Calculations on the reaction Ni(tmeda)Cl2(g) + 6 [AlH(CH3)2]2(g) → NiAl3(s) + 7 Al(CH3)3(g) + 2 Al(CH3)2Cl(g) + CH3N(CH3)CH2CH2NCH2(g) + 13/2 H2(g) (tmeda: tetramethylethylenediamine) with ωB97M-V with measured sublimation enthalpies and rev-vdW-DF2's formation energy of the solid (remark: this method missed its lab check) yield a reaction enthalpy at 298 K of 1.72 eV.
Calculations on the reaction O-In(acac)2* + H2O → O-In(OH)(acac)* + Hacac (co-reactant's ligand exchange; following O-H* + In(acac)3 → O-In(acac)2* + Hacac; the grafted In is bonded to two O of the surface) on amorphous InGaZnO₄ surface bearing 6.9 OH groups per nm² (slab model with a 1.16 nm² lateral cell) with r²SCAN+rVV10 (remark: this method missed its lab check on barriers; a higher saddle may lie on the way; one patch of a glass that a learned potential made; the path ends above the lowest product, and the step's own rise may be far lower) yield a ΔE‡_overall, largest rise from any state to a subsequent one, desorption step included of 2.25 eV.
Calculations on a shorted capacitor of wurtzite Al0.67Sc0.33N (0001) between Pt(111) electrodes (8 cation planes thick, ordered alloy with zigzag chains of the rarer cation, fcc Pt strained to fit the film, abrupt single-domain model, with Nb in place of the metal of the electrode's first plane at its top interface, polarized toward the top interface, at the interface that the polarization points away from) with r²SCAN+rVV10 (remark: not checked against measurements; an electrode reconstructed) yield a density of atomic contacts across the interface between film-side Al and electrode-side Pt of 21.7 per nm², a shortest contact distance between film Al and electrode Pt atoms of 3.01 Å and an avg. contact length, film Al to electrode Pt of 3.04 Å.
With optB88-vdW//rev-vdW-DF2, we obtain for the reaction Ni(acac)2(g) + 6 (CH3)2NNH2(g) → Ni(s) + 3 C2H2(g) + 12 HCN(g) + 4 CO(g) + 22 H2(g) (acac: acetylacetonate) (remark: this method missed its lab check, putting depositions too far uphill) a ZPE-uncorrected reaction energy (electronic energies only) of 29.93 eV, a Gibbs reaction energy at 200 °C, all gases at 1 bar each of 1.08 eV, a Gibbs reaction energy at 300 °C, all gases at 1 bar each of -3.68 eV and a Gibbs reaction energy at 400 °C, all gases at 1 bar each of -8.50 eV.